## rhombohedral Ca2BiIrO6 (R-3, rhombohedral)
r2SCAN results
bismuth 6s occupation number per atom: 1.7
normalized first moment of the occupied Bi 6s projected density of states about the VBM: -9.13 eV
bismuth 6p occupation number per atom: 1.3
normalized first moment of the occupied Bi 6p projected density of states about the VBM: -5.13 eV
iridium 5d occupation number per atom: 6.4
normalized first moment of the occupied Ir 5d projected density of states about the VBM: -4.43 eV

## K2AuVS4 (Fddd)
r2SCAN+rVV10 results
sulfur 3p occupation number per atom: 4.7
normalized first moment of the occupied S 3p projected density of states about the VBM: -2.96 eV

## Sr2Pd5Ag12 (R-3m)
r2SCAN results
palladium 4d occupation number per atom: 9.5
normalized first moment of the occupied Pd 4d projected density of states about EF: -2.29 eV
silver 4d occupation number per atom: 9.9
normalized first moment of the occupied Ag 4d projected density of states about EF: -4.74 eV

## hexagonal LaPdAuSn (P63mc, hexagonal)
r2SCAN results
lanthanum 5d occupation number per atom: 2.1
normalized first moment of the occupied La 5d projected density of states about EF: -2.62 eV
lanthanum 4f occupation number per atom: 0.2
normalized first moment of the occupied La 4f projected density of states about EF: -2.23 eV
palladium 4d occupation number per atom: 9.3
normalized first moment of the occupied Pd 4d projected density of states about EF: -2.96 eV

## orthorhombic La2RhPt7Ge (Amm2, orthorhombic)
r2SCAN results
lanthanum 5d occupation number per atom: 2.0
normalized first moment of the occupied La 5d projected density of states about EF: -3.18 eV
lanthanum 4f occupation number per atom: 0.2
normalized first moment of the occupied La 4f projected density of states about EF: -2.14 eV
rhodium 4d occupation number per atom: 8.4
normalized first moment of the occupied Rh 4d projected density of states about EF: -1.89 eV

## hexagonal GdNiZn (P-62m, hexagonal)
r2SCAN results
gadolinium 5d occupation number per atom: 2.6
normalized first moment of the occupied Gd 5d projected density of states about EF: -2.22 eV
gadolinium 4f occupation number per atom: 7.1
normalized first moment of the occupied Gd 4f projected density of states about EF: -4.96 eV
nickel 3d occupation number per atom: 8.9
normalized first moment of the occupied Ni 3d projected density of states about EF: -1.79 eV

## orthorhombic BaCoGe (Cmme, orthorhombic)
r2SCAN+rVV10 results
barium 5p occupation number per atom: 6.0
normalized first moment of the occupied Ba 5p projected density of states about EF: -13.98 eV
cobalt 3d occupation number per atom: 7.9
normalized first moment of the occupied Co 3d projected density of states about EF: -2.14 eV
germanium 4s occupation number per atom: 1.6
normalized first moment of the occupied Ge 4s projected density of states about EF: -8.61 eV

## tetragonal YMg4Au5 (P4/mmm, tetragonal)
r2SCAN results
yttrium 4d occupation number per atom: 2.3
normalized first moment of the occupied Y 4d projected density of states about EF: -2.72 eV
gold 5d occupation number per atom: 9.8
normalized first moment of the occupied Au 5d projected density of states about EF: -5.02 eV